[HSE] AlIn3As4 [P-43m, cubic], silicon interstitial, chemically ordered alloy (remark: a lower state may be missing; this method missed its lab check): lowest stable defect charge state = 0.00 e
[rev-vdW-DF2] H-saturated Si(100)-2×1 (two H per dimer, one on each Si), band of the symmetric C-H stretch of CH3 bonded to N (4 modes per cell) at the reacting site after the step Si-H* + HfCp(NMe2)3 → Si-Hf(C5H5)(NMe2)2* + HNMe2, in-plane cell area of 1.2 nm² (remark: the product may have lower forms): intensity-weighted average harmonic wavenumber = 2857 cm-1
[HSE06 on r2SCAN geometries] amorphous indium-gallium oxide (2:1 In:Ga), O atom (bonded to 3 In and 1 Ga; 2.95 Å from the defect) at an O vacancy (charge +2; the missing O was bonded to 2 In and 1 Ga; nearest metals Ga at 1.8 Å, In at 2.5 Å, In at 2.6 Å, In at 2.9 Å and In at 3.4 Å) (remark: such values missed their lab check; a learned potential made the glass; includes a lasting rearrangement of the glass): C_Q(¹⁷O) = 2.01 MHz
[PBEsol ΔSCF on r2SCAN+rVV10 geometries] β-Si3N4(0001) surface with 6.0 NH2 and 6.0 NH groups per nm², C atom (in C8H8O2Ru; bonded to O and Ru; one of 2 alike) of the adsorbed product of the step Ru(chd)(CO)3 → Ru(chd)(CO)2* + CO (chd = 1,3-cyclohexadiene), coverage = 0.67/nm2 (remark: its lab check passed, but had no case like this; the product may have lower forms): C 1s XPS peak position on a binding-energy scale zeroed at the adsorbate-free surface's vacuum level and calibrated with one measured line = 290.55 eV
[HSE06-D3//r2SCAN+rVV10] HNEt2 adsorbed on Si0.5Ge0.5(100)-(2×1), with one H on each dimer atom, coverage 0.82 per nm², intact (remark: not checked against measurements; one random arrangement of the alloy): E_ads (negative for stable adsorption) = -0.45 eV
[HSE06+rVV10 on r2SCAN+rVV10 geometries] Ga adatom on a free-standing 1T-SnS2 monolayer containing a single top-layer S vacancy (remark: the same calculation in r2SCAN+rVV10 missed its lab check): depth of the deepest binding site below the free-atom energy (positive if bound) = 3.14 eV, saddle-point energy for permeation relative to the free atom = -1.56 eV, energy at the most stable site relative to an adatom on the pristine sheet = -0.93 eV, transition-state energy for passing through the sheet, relative to an adatom on the pristine sheet = 0.65 eV
[transition-state theory on r2SCAN+rVV10] amorphous TiO2 with 4.1 OH/nm², reaction HfCpCl3 → Hf(C5H5)Cl2* + Cl* (HfCpCl3 = trichloro(cyclopentadienyl)hafnium), 1.46 nm² supercell, gas pressure 10 Pa (remark: this method missed its lab check on sticking probabilities; one patch of a glass that a learned potential made; the product can fall back, so it assumes a further step that takes 1 s; the product is barely a minimum; the saddle may be that of another motion): log10 of the net rate per site in s⁻¹ at 150 °C, for this reaction in the absence of competing ones = -3.9, log10 of the net rate per site in s⁻¹ at 250 °C, for this reaction in the absence of competing ones = -3.1, log10 of the net rate per site in s⁻¹ at 350 °C, for this reaction in the absence of competing ones = -4.0, log10 of the net rate per site in s⁻¹ at 450 °C, for this reaction in the absence of competing ones = -5.5
[scalar-relativistic r2SCAN] isolated neutral P–Hf atom pair, unrestricted formalism, lowest electronic state obtained: N↑ − N↓ at 0.25 Å separation = 1, N↑ − N↓ at 0.3 Å separation = 1, N↑ − N↓ at 0.35 Å separation = 1, N↑ − N↓ at 0.4 Å separation = 1, N↑ − N↓ at 0.45 Å separation = 1, N↑ − N↓ at 0.5 Å separation = 1